Calculated properties

We ran r2SCAN+SOC on PdPtAuCu2 (Cm) and found that its mean density of states in a window of roughly ±0.2 eV centred on EF is 0.432 states/eV per atom.
We ran HSE06 on PdZrGe (P6̄m2) and found that its mean density of states in a window of roughly ±0.2 eV centred on EF is 0.339 states/eV per atom and its mean magnitude of the group velocity on the Fermi surface is 5.585 10⁵ m/s.